We ran DD-PBE0 on HSE06 geometries on Cr substituting for Si (Cr_{Si}) in Si2N2O (Cmc21) (q = +1, S = 1/2, approximately C1 symmetry) and found that its net spin on all the Cr atoms is 1.17 electrons, its net spin on all the N atoms is -0.22 electrons, its net spin on all the O atoms is 0.01 electrons and its net spin on all the Si atoms is 0.04 electrons.
When the reaction HfCp(NH)* + H* → Hf(NH)* + CpH* on Hf/N-terminated HfN(100) is calculated with harmonic transition-state theory on RPBE//rev-vdW-DF2 (remark: the saddle is only one stage's, and another may be higher; DFT didn't follow the whole path), the log10 of the forward rate constant in s⁻¹ (200 °C, per site at unit coverages) is -13.4, the log10 of the forward rate constant in s⁻¹ (300 °C, per site at unit coverages) is -9.0, the log10 of the forward rate constant in s⁻¹ (400 °C, per site at unit coverages) is -5.9 and the log10 of the backward rate constant in s⁻¹ (300 °C, per site at unit coverages) is 9.3.
When a C atom (in C3H7O; bonded to H, O and 2 C) of reacted iPrOH (split into C3H7O (on Ti) and H (on Ti)) on pristine titanium (0001) substrate (at a coverage of 0.84/nm²) is calculated with r²SCAN ΔSCF on r²SCAN+rVV10 geometries (remark: not checked against measurements; other products may be lower), the core-level C 1s binding-energy shift (relative to C bonded to H, O and 2 C in gaseous iPrOH, after adding the adsorbate-free surface's work function) is -0.91 eV, the initial-state part of the C 1s shift (relative to C bonded to H, O and 2 C in gaseous iPrOH, after adding the adsorbate-free surface's work function) is 1.71 eV and the final-state (screening) part of the C 1s shift (relative to C bonded to H, O and 2 C in gaseous iPrOH, after adding the adsorbate-free surface's work function) is -2.62 eV.
We ran PBEsol on rescaled r²SCAN geometries on an extra B atom in amorphous Ta36Si14N50 (in one cell, at the most stable site, with nearby atoms Si 2.05, Si 2.15, Ta 2.29, Ta 2.44, Ta 2.59, Ta 2.63, Ta 2.69, Ta 2.92 Å away, without zero-point energy) (remark: not checked against measurements; a learned potential made the glass) and found that its solution energy at the most stable site (per atom, from α-rhombohedral B) is -0.11 eV.
We ran LAK ΔSCF on r²SCAN geometries on a metal with a share of the trapped electrons at an O vacancy holding one H (charge -1; with two electrons trapped on metals) in amorphous In2O3 (remark: not checked against measurements; a learned potential made the glass; most sites may ionize in a larger cell; some sites aren't minima in HSE06; some sites include a lasting rearrangement of the glass; most sites are probably less stable than at charge +1) and found that its scatter (1σ) of the core-level In 3d binding-energy shift (over 17 sites where that is In) is 0.24 eV.
We ran HSE06 on r²SCAN+rVV10 geometries on perovskite-phase SrTiO3 with Nd occupying 2 of the Sr sites and Al occupying 2 of the Ti sites in 8 formula units (one special quasirandom structure, stress-free, monoclinic Cm) (remark: not checked against measurements; 4f levels left out) and found that its calculated band gap is 3.5 eV.
When a Ga atom (bonded to 4 O; 3.09 Å from the defect) at an O vacancy holding two H (charge 0; as two H on metals; the missing O was bonded to 1 In, 1 Ga and 1 Zn; nearest metals Ga at 1.8 Å, Zn at 1.9 Å, In at 2.2 Å, Ga at 3.2 Å and Ga at 3.5 Å) in amorphous In-Ga-Zn-O (In:Ga:Zn = 3:2:1) is calculated with HSE06 on r²SCAN geometries (remark: such values missed their lab check; a learned potential made the glass), the quadrupole coupling C_Q of ⁷¹Ga is -18.7 MHz.
We ran r²SCAN ΔSCF on r²SCAN+rVV10 geometries on a C atom (bonded to H, 2 C and Hf; C-C 1.41 to 1.42 Å, C-Hf 2.53 Å; one of 5 alike) of intact adsorbed HfCp2Cl2 on hydroxyl-covered monoclinic ZrO2(-111) with a bridging OH density of 4.5 × 10¹⁴ cm⁻² (at a coverage of 0.75/nm²) (remark: not checked against measurements; partly dissociated, with a bond stretched by over 18%; at best metastable, as a reacted form is lower; a bond of the surface opens) and found that its core-level C 1s binding-energy shift (relative to C bonded to H, 2 C and Hf in gaseous HfCp2Cl2) is -1.32 eV, its initial-state part of the C 1s shift (relative to C bonded to H, 2 C and Hf in gaseous HfCp2Cl2) is -0.41 eV and its final-state (screening) part of the C 1s shift (relative to C bonded to H, 2 C and Hf in gaseous HfCp2Cl2) is -0.91 eV.
We ran optB88-vdW//rev-vdW-DF2 on the reaction AlH2Cl* → AlHCl* + H* on Al/Ru-terminated RuAl(110) (remark: this method puts whole depositions too far uphill) and found that its reaction energy (each species adsorbed separately) is 0.03 eV.
When the amorphous phase of Mo45Si30N25 (from a melt-quench simulation) is calculated with DFT-PBEsol (remark: a learned potential made the glass), the density of states at the Fermi level is 0.48 states/(eV atom).
When a periodic anatase TiO2/GeO2 (001) heterostructure (alternating layers 2 and 1 cation planes thick, mechanically free) is calculated with HSE06 on r²SCAN+rVV10 geometries (remark: not checked against measurements), the energy relative to 0.667 anatase TiO2 + 0.333 rutile GeO2 is 114.6 meV per formula unit.
We ran r²SCAN on HSE06 geometries on Co substituting for Si (Co_{Si}) in zinc-blende Si0.5Ge0.5 (an ordered alloy, charge -1, spin 1, about Cs symmetry, nucleus: Si with 4 Ge at 2.41 to 2.42 Å, 3.85 Å from the atom with the most spin, mean of 2 alike) and found that its net spin on the atom (in its Voronoi cell) is -0.014 electrons.
When MoF5 on tetragonal MoSi2(112), Si-terminated, precovered with CH3 (6.5 nm⁻²) (supercell area of 1.24 nm²) is calculated with optB88-vdW//rev-vdW-DF2 (remark: the same calculation in rev-vdW-DF2 missed its lab check on clean surfaces; the surface itself rearranges; the layer rearranges into a higher form than its reference, and a lower one may exist; the layer has a lower arrangement that the search missed; may include a further rebuilding of the surface), the adsorption energy (negative if bound) is -1.10 eV and the change in adsorption energy from the clean surface (positive if weaker) is 1.78 eV.
We ran rev-vdW-DF2 on the band of the bend of CH bonded to two C, Ir and Pt (mixed with the C-C stretch of CH bonded to two C, Ir and Pt; C-C stretch of C bonded to three C and Pt; the highest in wavenumber of 5 such; one mode per cell) at the reacting site after the step Pt(MeCp)Me3 → C9H15Pt* + H* (Pt(MeCp)Me3 dissociates at a C-H bond of the ring's methyl) on pristine Ir(111) slab (1.0 nm² surface cell) (remark: such values missed their lab check in r2SCAN+rVV10; the product may have lower forms) and found that its harmonic wavenumber is 1273 cm-1.
We ran transition-state theory on r²SCAN+rVV10 on one H2O molecule in Hf2Si2O5N2 glass (diffusion bottleneck in a single cell, its center 1.18 Å from the closest atom of the guest-free glass, closest contact d(H–O) = 1.79 Å) (remark: not checked against measurements; a learned potential made the glass; bonds of the glass change; for the intact gas, which may also react with the glass; the gas reacts beyond the saddle; uncertain by an order of magnitude or more; a real film may be far more permeable) and found that its log10 of the permeability in mol/(m s Pa) (that cell's, dilute gas, 200 °C) is -39.9, its log10 of the permeability in mol/(m s Pa) (that cell's, dilute gas, 400 °C) is -32.9 and its log10 of the permeability in mol/(m s Pa) (that cell's, dilute gas, 900 °C) is -25.8.
We ran transition-state theory on r²SCAN+rVV10 on a single H adatom on clean NiSi(010) (Pnma setting with b as the shortest axis) (remark: this method missed its lab check on barriers; probably depends on the cell's size; the thin slab distorts; the surface is metastable, as it has a lower form) and found that its rate per path of hopping in the second easiest direction (25 °C) is 17 s⁻¹, its rate per path of hopping in the second easiest direction (100 °C) is 4200 s⁻¹, its rate per path of hopping in the second easiest direction (250 °C) is 2.3e+06 s⁻¹ and its rate per path of hopping in the second easiest direction (400 °C) is 7.6e+07 s⁻¹.
We ran HISS on P on In's site near the interface of Al2O3 on In-terminated InP(001) (0.4 Å into the InP from interface 1, the upper cation-terminated (001) face of InP against Al2O3, at a site bonded to 3 O + 2 P) (remark: one site in one model; includes a wider rearrangement of the stack; a charge may be bound only by the small cell; the same calculation in HSE06 missed its lab check) and found that its transition level above valence band of InP (+2/0) is 1.40 eV.
We ran HISS on O vacancy near the amorphous ZrO2/amorphous Al2O3 interface (site in the amorphous ZrO2 film, 2.0 Å off interface 1, CN = 3 (Zr)) (remark: one site in one model; a nearby site is lower; a lower state of another sort isn't counted; not converged with the cell's size; the same calculation in HSE06 missed its lab check) and found that its effective correlation energy U (charge 0) is 0.55 eV.
When Mg substituting for Si paired with the F interstitial (Mg_{Si}–F_{i}) in 4H-SiC (4H polytype, charge +1, spin 1, on the quasi-cubic site of Si, about Cs symmetry, nucleus: Si with 4 C at 1.85 to 1.89 Å, 1.85 Å from the atom with the most spin, mean of 2 alike, the higher in isotropic coupling's size of 2 such) is calculated with DD-PBE0 on HSE06 geometries (remark: the isotropic part lacks core polarization), the isotropic ²⁹Si hyperfine coupling a is 12.5 MHz and the axial ²⁹Si hyperfine coupling b (A∥ = a + 2b) is -0.26 MHz.
We ran r²SCAN on r²SCAN+rVV10 geometries on Zr-doped 2H-WSe2 (P63/mmc) with 4.17% of W sites substituted (6.7×10²⁰ cm⁻³) (bulk layered compound, periodic impurities in the neutral charge state, lattice vectors from r2SCAN+rVV10 before doping, SOC off) (remark: not checked against measurements) and found that its shift on doping of the lowest level into which the conduction band edge splits is -0.016 eV, its spectral weight of the lowest level into which the conduction band edge splits is 36 %, its shift on doping of the second-lowest level into which the conduction band edge splits is 0.048 eV, its spectral weight of the second-lowest level into which the conduction band edge splits is 31 %, its shift on doping of the third-lowest level into which the conduction band edge splits is 0.116 eV and its spectral weight of the third-lowest level into which the conduction band edge splits is 28 %.
We ran DFT-HSE06 on Ce substituting for Ge in alpha-quartz GeO2 and found that its distance from the Ce atom to its nearest neighbour, O (charge +2) is 1.96 Å, its displacement of the Ce atom from the lattice site (charge +2) is 1.44 Å, its distance from the Ce atom to its nearest neighbour, O (charge +1) is 2.00 Å, its displacement of the Ce atom from the lattice site (charge +1) is 1.12 Å, its distance from the Ce atom to its nearest neighbour, O (charge 0) is 2.07 Å and its displacement of the Ce atom from the lattice site (charge 0) is 0.28 Å.
We ran DFT-r2SCAN on an O atom (bonded to 1 In, 2 Ga and 1 Zn; 3.33 Å from the defect) at an O vacancy (charge +2; the missing O was bonded to 2 In and 1 Ga; nearest metals Ga at 2.0 Å, In at 2.4 Å, In at 2.4 Å, Zn at 3.1 Å and Ga at 3.3 Å) in amorphous In-Ga-Zn oxide (In:Ga:Zn = 2:1:2) (remark: not checked against measurements; a learned potential made the glass; without the cell's charged background, about 0.2 eV higher per unit of positive charge; with the core hole its sign may differ) and found that its initial-state O 1s binding-energy shift (relative to its element's mean in the defect-free film) is 1.20 eV and its initial-state O 1s binding-energy shift (relative to the same atom without the defect) is 0.36 eV.
When Y substituting for Al paired with an Al vacancy (Y_{Al}–V_{Al}) in AlN (charge -1, spin 1, about Cs symmetry, nucleus: N with 3 Al at 1.86 to 1.88 Å, with the most spin, mean of 2 alike) is calculated with DFT-HSE06, the principal ¹⁴N hyperfine value (smallest in size) is -1.89 MHz, the principal ¹⁴N hyperfine value (middle in size) is -2.08 MHz, the principal ¹⁴N hyperfine value (largest in size) is 50.8 MHz and the core-polarization part of the isotropic ¹⁴N hyperfine coupling is -17.5 MHz.
We ran LAK on r²SCAN geometries on a Ga atom (bonded to 4 O; 2.81 Å from the defect) at interstitial H (charge -1; as a hydroxyl; nearest metals Zn at 2.3 Å, Ga at 2.3 Å, In at 2.5 Å, Ga at 2.8 Å and Ga at 3.0 Å) in amorphous In-Ga-Zn-O (In:Ga:Zn = 1:4:1) (remark: such values missed their lab check; a learned potential made the glass; metals trap two of the electrons, and in HSE06 such forms are almost never as stable as charge +1) and found that its quadrupole coupling C_Q of ⁷¹Ga is -12.6 MHz.